Simulation summary

AgSnBi (space group R-3m), (11-20) facet, 9.0 Å film
functional: DFT-PBEsol
surface energy γ: 0.54 J/m^2

Ca2RhZn3 (space group P63/mmc), (10-10) surface, 13.8 Å film
functional: BEEF-vdW
remark: doubtful: it includes the strain energy of another functional's geometry
surface energy γ: 0.71 J/m^2

RhPt4 (space group R-3m), (0001) surface, 11.2 Å film
functional: PET-OMAD-S (machine-learned potential)
surface energy γ: 1.46 J/m^2

MnFe$_{3}$Co (space group Cm), (0 1 0) facet, 7.9 Å film
functional: DFT-HSE06
remark: doubtful: it includes the strain energy of another functional's geometry
surface energy γ: 2.06 J/m^2